First-principles data

cubic indium nitride was studied in HSE06, where its calculated energy band gap equals 0.39 eV. Experimentally, it has a band gap of 0.61 eV (zincblende, direct).

A slab cut parallel to the (100) plane of SnBi (approximately 9 Å thick, with Ge on the outermost Sn sites) was studied in PBE, where its WF equals 4.24 eV.

Within SevenNet-l3i5 (machine-learned potential), ordered Mg0.25Cd0.25Zn0.5O [Pm] is found to have a bulk modulus B of 114 GPa.

Within PBEsol, the (0001) beta-silicon nitride surface (thickness t = 7.3 Å) is found to have a CBM depth below vacuum of 3.93 eV. In experiments on Si3N4 (amorphous), the electron affinity is 2.1 eV.

A S_Se center (site 3 of 4) in HfSn3Se8 [P2/m] (sublattice concentration 1/16) was studied in PBE+D3(BJ), where its length of lattice vector a equals 6.032 Å, its b lattice parameter equals 3.792 Å, its c-axis lattice parameter equals 13.24 Å, its mean dopant–neighbour distance over the 3 closest atoms equals 2.610 Å and its ΔV_atom/V_atom equals -0.695 %.

Within r²SCAN+D3(BJ), the (001) surface of Au4Ag [Immm] (22.1 Å film) is found to have a calculated energy band gap of 0.00 eV.

YAgF4 [R-3m] was studied in PBE, where its heat of formation equals -3.04 eV per atom.

the (11-20) Ba2HF3 surface [R3m] (thickness t = 4.4 Å) was studied in PBE0@PBE, where its calculated lowest direct band-gap energy E_dir equals 5.072 eV.

The (100) surface of MoGe2 [Pnma] (6.3 Å film) was studied in r2SCAN (remark: doubtful: it includes the strain energy of another functional's geometry), where its surface energy per unit area equals 1.88 J/m^2.

A neutral N_i center in ScTaC2 [R-3m] (cell size N_atoms = 28) was studied in PBEsol, where its near-Fermi-level density of states (DOS, window half-width ≈ 0.4 eV) equals 0.214 states/eV per atom.

A Fe_Mo center in a sheet of molybdenum disulfide (Fe doping level: 8.33%) was studied in LDA, where its WF equals 5.09 eV.

Within MACE-MPA-0 (machine-learned potential), ZrTi2N3 [Immm] is found to have a bulk modulus B of 248 GPa.

Within PBE, the (001) bcc gold surface (thickness t = 5.0 Å) is found to have a mean NN distance of 2.840 Å, a separation of the film's two opposite outermost atomic planes of 3.197 Å and a shortest interatomic distance d_min of 2.840 Å.

Within r2SCAN, a neutral Ni_Al center in nickel monoaluminide [R-3m] (in-plane biaxial strain of +1.6%, (0001) orientation (pseudocubic {111}), 32-atom simulation cell, Al-rich growth conditions) is found to have a ΔEf of 1.53 eV.

Within PBE+D3(BJ), a Te_S center (site 3 of 4) in NbW3S8 [Pmm2] (sublattice concentration 1/16) is found to have a length of lattice vector a of 3.195 Å, a b lattice parameter of 12.32 Å, a c-axis lattice parameter of 5.548 Å, a mean dopant–neighbour distance over the 3 closest atoms of 2.743 Å and a ΔV_atom/V_atom of 3.251 %.

Within r2SCAN, an As_Se center in ordered SnS1.5Se0.5 [Imm2] (sublattice concentration 1/4) (remark: doubtful) is found to have a total spin moment per cell of 0.331 μ_B and a maximum local spin moment of 0.091 μ_B.